Computed values

r2SCAN on HSE06 geometries run on α-quartz SiO2, F–B complex (F_O–B_Si), charge -1, spin 1/2, about C1 symmetry, nucleus: F with 1 B at 1.48 Å, part of the defect, 2.1 Å from the atom with the most spin (remark: this charge is never the stable one; in a test radical the isotropic part was over 25% off the all-electron value) finished: isotropic ¹⁹F hyperfine coupling constant = 1070 MHz, anisotropic hf coupling A_aniso of ¹⁹F (A∥ = A_iso + 2A_aniso) = 123 MHz
B3LYP-D4/C-PCM with no outer waters run on [Sr(C6H4O2)(H2O)6](aq), distorted dodecahedral, singlet, ligand bound by 2 phenolic O; ligand, in any protonation state: catecholate finished: highest ν_harm = 3850 cm-1
rev-vdW-DF2 run on the reaction CH3C(CH)OH* → CH2C(CH)OH* + H* on Rh(111) (remark: this method missed its lab check) finished: transition-state energy relative to the adsorbed reactant = 0.57 eV
DFT (PBEsol) run on otherwise hydrogen-terminated Si(110) surface, band of the Si-H stretch of SiH bonded to three Si (2 modes per cell) at the reacting site before the step AsH3(g) → AsH2* + H* (at two bonded surface atoms (bare Si and bare Si)), simulation cell of 1.3 nm² (remark: not checked against measurements) finished: infrared intensity I_⊥ (per cell, field perpendicular to the surface plane) = 16 km/mol